| Formula | Symmetry | Theory | Remark | Mixing energy relative to Mg₃Y₂Mn and Zn₃Y₂Mn in the P4/mmm structure [meV per atom] |
|---|---|---|---|---|
| MgZn₅Y₄Mn₂ | I4mm, No. 107 | DFT (PBEsol) | doubtful: the cell and its end members may not have kept one structure | 4.625 |